First-principles data

DFT-LDA predicts that a neutral interstitial H atom (H(i)) in SnMoTe4 [P-6m2, No. 187] (24-atom cell, from the pure elements) (remark: doubtful: it includes the strain energy of another functional's geometry) has a formation energy of 0.31 eV.

DFT-LDA gives a neutral Sn-on-Ni antisite defect (SnNi) (next to 6 Sn and 3 Y) in YNiSn [P31m, No. 157] (27-atom cell, from the pure elements) (remark: doubtful: it includes the strain energy of another functional's geometry) a formation energy of 1.59 eV.

optPBE-vdW gives a neutral Mn-on-Ge antisite defect (MnGe) in Mn3Ge [I4/mmm, No. 139] (32-atom cell, Mn-rich) (remark: doubtful: it includes the strain energy of another functional's geometry) a formation energy of 0.03 eV.

r2SCAN meta-GGA gives a neutral missing Au atom (VAu) (site 1 of 7) in PdAu14In [Amm2, No. 38] (32-atom cell, from the pure elements) a formation energy of 0.39 eV.